Computed values

1. wurtzite Al0.75Sc0.25N with O on 6.25% of the anion sites and compensating vacancies on 2.08% of the cation sites, (0001) film at +2% biaxial strain, one quasi-random Al35Sc12N45O3 cell: r²SCAN+rVV10 average Born dynamical charge of O transverse to the c axis -2.06 e, average cc component of the Born effective charge tensor of O -2.89 e
2. wurtzite ZnO with 8.33% Li and 8.33% In on the cation sublattice, stress-free, Zn40Li4In4O48 SQS supercell, one configuration: r²SCAN+rVV10 average Born dynamical charge of O transverse to the c axis -2.07 e, average cc component of the Born effective charge tensor of O -2.11 e
3. wurtzite Zn0.67Mg0.33O with Na on 4.17% of the cation sites and compensating vacancies on 2.08% of the O sites, stress-free, Zn30Mg16Na2O47 SQS supercell, one configuration: r²SCAN+rVV10 average Born dynamical charge of O transverse to the c axis -1.95 e, average cc component of the Born effective charge tensor of O -2.01 e
4. wurtzite ZnO with 4.17% Na and 4.17% Al on the cation sublattice, stress-free, Zn44Na2Al2O48 SQS supercell, one configuration: r²SCAN+rVV10 average Born dynamical charge of O transverse to the c axis -2.05 e, average cc component of the Born effective charge tensor of O -2.10 e
5. wurtzite AlN with 4.17% Be on the cation sublattice and 4.17% O on the anion sublattice, stress-free, Al46Be2N46O2 SQS supercell, one configuration: r²SCAN+rVV10 average Born dynamical charge of O transverse to the c axis -2.20 e, average cc component of the Born effective charge tensor of O -2.45 e